Simulation summary

Within r2SCAN+rVV10, YP (100) grown on KLaTe2 (11-20), lattice match 2 is found to have a shortest distance across the interface of 3.11 Å and a potential step due to the interface dipole of 0.321 eV.
Within r2SCAN+rVV10, YGa2 (10-11) grown on BAs (110) is found to have a shortest distance across the interface of 2.14 Å and a potential step due to the interface dipole of -0.962 eV.
NiS (02-21) grown on ZnPtF6 (01-12) was studied in r2SCAN+rVV10, where its shortest distance across the interface equals 1.87 Å and its potential step due to the interface dipole equals -1.86 eV.
Within r2SCAN+rVV10, R-3m YOF(0001) on F-43m BP(100), fit 4 is found to have a shortest distance across the interface of 2.88 Å.
MgB2 (0001) grown on ThO2 (111) was studied in r2SCAN+rVV10, where its shortest distance across the interface equals 1.53 Å and its potential step due to the interface dipole equals 2.60 eV.
Within r2SCAN+rVV10, Rh2P (100) grown on Bi2OS2 (001) is found to have a shortest distance across the interface of 2.33 Å and a potential step due to the interface dipole of 0.654 eV.
AlB2-type YSi2 (11-20) grown on CuAlTe2 (110), lattice match 2 was studied in r2SCAN+rVV10, where its shortest distance across the interface equals 2.29 Å and its potential step due to the interface dipole equals -0.663 eV.
Within r2SCAN+rVV10, Cu (110) grown on FeSi (110) is found to have a shortest distance across the interface of 2.36 Å and a potential step due to the interface dipole of -0.773 eV.
Within r2SCAN+rVV10, FeCo (110) grown on Lu2O3 (110) is found to have a shortest distance across the interface of 1.96 Å and a potential step due to the interface dipole of 2.39 eV.
Pm-3m Pd3Sn(111) on Ibam SiSe2(100) was studied in r2SCAN+rVV10, where its shortest distance across the interface equals 2.46 Å and its potential step due to the interface dipole equals 0.654 eV.
cubic CdSe (110) grown on trigonal SiO2 (10-10), lattice match 3 was studied in r2SCAN+rVV10, where its shortest distance across the interface equals 2.10 Å and its potential step due to the interface dipole equals -2.37 eV.
Be (0001) grown on Ca4As2O (101) was studied in r2SCAN+rVV10, where its shortest distance across the interface equals 2.48 Å and its potential step due to the interface dipole equals 3.29 eV.
In (101) grown on SmSF (001) was studied in r2SCAN+rVV10, where its shortest distance across the interface equals 2.81 Å and its potential step due to the interface dipole equals -0.816 eV.
Within r2SCAN+rVV10, R-3m SrSn2As2(0001) on P-6m2 ZrTe(10-11) is found to have a shortest distance across the interface of 2.92 Å.
Within r2SCAN+rVV10, Fm-3m CoSi2(110) on F-43m InSb(110) is found to have a shortest distance across the interface of 2.51 Å and a potential step due to the interface dipole of 0.577 eV.
I4/mmm Pt2Si(101) on P3221 SiO2(10-10) was studied in r2SCAN+rVV10, where its shortest distance across the interface equals 1.65 Å.
Ag (100) grown on ZnSe2 (100) was studied in r2SCAN+rVV10, where its shortest distance across the interface equals 2.50 Å and its potential step due to the interface dipole equals -1.09 eV.
Within r2SCAN+rVV10, Ta (110) grown on CdAs2O6 (10-12) is found to have a shortest distance across the interface of 1.99 Å and a potential step due to the interface dipole of -0.356 eV.
Within r2SCAN+rVV10, Pm-3m HfRu(110) on P-6m2 GaSe(0001) is found to have a shortest distance across the interface of 2.45 Å and a potential step due to the interface dipole of 0.248 eV.
YNi2 (110) grown on Cu2O (110) was studied in r2SCAN+rVV10, where its shortest distance across the interface equals 2.04 Å.
Within r2SCAN+rVV10, LuPd (110) grown on CaF2 (111) is found to have a shortest distance across the interface of 2.16 Å and a potential step due to the interface dipole of 1.25 eV.
Pt2Ge3 (100) grown on YNiSb (110) was studied in r2SCAN+rVV10, where its shortest distance across the interface equals 2.38 Å and its potential step due to the interface dipole equals 1.07 eV.
Im-3m W(110) on Pnma SrCO3(001) was studied in r2SCAN+rVV10, where its shortest distance across the interface equals 2.07 Å and its potential step due to the interface dipole equals 3.22 eV.
Within r2SCAN+rVV10, Rh (100) grown on RbNdO2 (10-14) is found to have a shortest distance across the interface of 2.08 Å and a potential step due to the interface dipole of 3.21 eV.
Within r2SCAN+rVV10, BaMoO3 (100) grown on Cu2CdSiTe4 (001) is found to have a shortest distance across the interface of 2.05 Å and a potential step due to the interface dipole of -1.13 eV.
Within r2SCAN+rVV10, Ta (110) grown on AgAuF4 (100) is found to have a shortest distance across the interface of 2.03 Å and a potential step due to the interface dipole of -1.63 eV.
Within r2SCAN+rVV10, Nb3Sn (110) grown on RbLuO2 (10-14) is found to have a shortest distance across the interface of 2.07 Å and a potential step due to the interface dipole of 3.40 eV.
TiAl (110) grown on ZnSe (100) was studied in r2SCAN+rVV10, where its shortest distance across the interface equals 2.64 Å and its potential step due to the interface dipole equals -0.252 eV.
Within r2SCAN+rVV10, NiAl (111) grown on YVO4 (100) is found to have a shortest distance across the interface of 1.81 Å and a potential step due to the interface dipole of -0.202 eV.
PrCd (100) grown on KF (100) was studied in r2SCAN+rVV10, where its shortest distance across the interface equals 2.62 Å and its potential step due to the interface dipole equals 3.31 eV.
Within r2SCAN+rVV10, Ta6S (10-1) grown on Ba2OTe (001) is found to have a shortest distance across the interface of 2.96 Å and a potential step due to the interface dipole of 1.61 eV.
Ti (0001) grown on MgTiO3 (0001) was studied in r2SCAN+rVV10, where its shortest distance across the interface equals 1.96 Å and its potential step due to the interface dipole equals 2.58 eV.